Computed values

Rb4K2OTe2 in I4/mmm by r2SCAN+D3(BJ)-ATM => electron band mass 0.33 m₀
TiGe2O6 in P-31m by LDA => electron band mass 1.11 m₀
MgHg5S5Se in Cm by MVS => electron band mass 0.13 m₀
TlHgInCl6 in P312 by TASK => electron band mass 1.54 m₀
Na2YSbO4 in P2/m by optB86b-vdW => electron band mass 0.45 m₀
Sc2InAlN4 in R3m by PBEsol => electron band mass 0.43 m₀
KHSe in R3m by HSE06 => electron band mass 0.34 m₀
MgCd2STe2 in P3m1 by PBEsol => electron band mass 0.11 m₀
Cs3Bi3SeS5 in Cm by r2SCAN+D4 => electron band mass 0.24 m₀
Cd3MgS3Se in R3m by r2SCAN => electron band mass 0.18 m₀
BeAgVO4 in I-4 by r2SCAN-L => electron band mass 2.08 m₀
In2Ga2S3Te in Cm by r2SCAN+D3(BJ) => electron band mass 0.19 m₀
AlGa3S2Te4 in P1 by r2SCAN => electron band mass 0.32 m₀
Sr2CaF6 in Immm by r2SCAN => electron band mass 0.54 m₀
Sr2AgAuO4 in C2/m by r2SCAN => electron band mass 1.26 m₀
As5P3 in P1 by vdW-DF2 => electron band mass 0.25 m₀